DFT results

[optB88-vdW//rev-vdW-DF2] surface decomposition of Ru(CH3CH)* to Ru* + CH3CH* over Ru(0001) (remark: the same calculation in rev-vdW-DF2 missed its lab check): activation barrier relative to the adsorbed reactant = 0.39 eV
[RPBE//rev-vdW-DF2] reaction Rh(MeCp)(chd)* → Rh(cyclo[CH2CHCHCHCHCH])(MeCp)* + H* on Rh(211), chd: 1,3-cyclohexadiene (remark: DFT didn't follow the whole path): activation barrier relative to the adsorbed reactant = 0.03 eV, saddle-point energy with respect to the gaseous reactant = -0.04 eV
[RPBE//rev-vdW-DF2] B2(a) → 2 B(a) over Ir(111): activation barrier relative to the adsorbed reactant = 0.76 eV
[RPBE//rev-vdW-DF2] splitting of Si(CH3)2(OH)* into co-products Si(CH3)(OH)* and CH3* on the (110) face of molybdenum: activation barrier relative to the adsorbed reactant = 0.70 eV